* substitutional Al on the Mo site at the (112)[1-10] symmetric tilt grain boundary of C11b MoSi2, 1.22 solute atoms/nm²: RPBE (remark: not checked against measurements) segregation energy from the same sort of site in bulk MoSi2 (negative if bound) at the most stable site -1.13 eV